CsAcTe2 (P63/mmc) was studied in HSE06, where its theoretical smallest direct gap equals 2.963 eV.

Within LDA, Cr3WSb8 (P422) is found to have a density of states within about 0.4 eV of the Fermi level of 0.724 states/eV per atom, a spin polarisation near the Fermi level of 19.56 % and a largest spin moment on one atom of 2.870 μB.

Within PBEsol, LaMn2GeSi (I4mm) (remark: without LO-TO splitting) is found to have a highest zone-center phonon frequency of 380 cm⁻¹.

Within r2SCAN+D4, LaSbO4 (C2/c) (remark: doubtful) is found to have a hole mass (harmonic mean over directions) of 1.945 m_e.

Within r2SCAN, 1T-PdSe2 (P-3m1) (pressure: 10 GPa) is found to have a density of states within about 0.2 eV of the Fermi level of 0.405 states/eV per atom and a mean Fermi velocity of 6.052 10⁵ m/s.

Within LDA, NbV3Pd8 (C2/m) is found to have a density of states within about 0.4 eV of the Fermi level of 0.797 states/eV per atom.

Within r2SCAN, GdLiO2 (R-3m) is found to have a bulk modulus of 100 GPa.

Mg2ZrS3O (Cm) was studied in MACE-MPA-0 (machine-learned potential), where its bulk modulus equals 34 GPa.

FeIr3 (I4/mmm) was studied in r2SCAN, where its formation energy equals -0.09 eV per atom.

La4Rh4AgAu (C2/m) was studied in HISS, where its volume equals 23.5 Å³ per atom.

Within PET-OMAD-S+D3(BJ) (machine-learned potential), SnGeSe4 (C2/m) ((100) in-plane biaxial strain of -0.75%) (remark: doubtful: it relaxed to a cell whose proportions differ from the given one's by over 8%; without LO-TO splitting) is found to have a highest zone-center phonon frequency of 256 cm⁻¹.

Within r2SCAN, Mg2CdSc6In3 (C2/m) (remark: without LO-TO splitting) is found to have a highest zone-center phonon frequency of 286 cm⁻¹.

ScInO3 (Pna21) was studied in r2SCAN, where its highest zone-centre vibration of the computed cell equals 631.1 cm⁻¹.

WS (P-6m2) was studied in HSE12, where its theoretical band gap equals 0.00 eV.

Within r2SCAN, Cu3Rh2Pt (P3m1) is found to have a density of states within about 0.2 eV of the Fermi level of 1.147 states/eV per atom, a Drude plasma energy (mean over directions) of 5.815 eV, a Drude plasma energy (in the basal plane) of 6.388 eV, a Drude plasma energy (along c) of 4.453 eV, a resistivity times mean free path, ρλ (mean over directions) of 6.720 10⁻¹⁶ Ω m² and a resistivity times mean free path, ρλ (in the basal plane) of 5.694 10⁻¹⁶ Ω m².

Within HSE06, SrCa4CdSe6 (C2/m) (remark: doubtful: it includes the strain energy of another functional's geometry) is found to have an energy of mixing from SrCa5Se6 and SrCd5Se6 in the C2/m structure of 13.62 meV/atom.